a free-standing (010) film of 6 cation layers cut from polar orthorhombic (Pca21) Hf0.5Zr0.5O2 (polar axis c, Hf and Zr in alternate planes, 2×1 cell, bare, doped with 1 Ge for Hf per 53 Å² cell, dopants in the middle layers) was studied in r2SCAN+rVV10 (remark: not checked against measurements), where its average ECN of Ge equals 4.9, its average length of the bonds formed by germanium equals 1.852 Å, its average net Bader charge per Ge atom equals 2.47 e and its average bond vector change in regions remote from the dopants equals 0.14 Å.